DFT results

At the DFT (r2SCAN) level, interstitial Na at the core of the 30° Shockley partial dislocation with Zn core atoms in ZnTe (space group #216) (Burgers vector 1/6⟨112⟩, line along ⟨110⟩, glide plane (111), core structure: glide set, unreconstructed, one defect per 17.3 Å of line) shows a distance from Na to its nearest atom (at the core, charge -1) of 2.98 Å, a Löwdin charge of Na (at the core, charge -1) of 0.58 e, a distance of its best site from the core's centre (charge -1) of 0.5 Å and an excess Voronoi volume of its best site in the clean core (charge -1) of 5.4 %.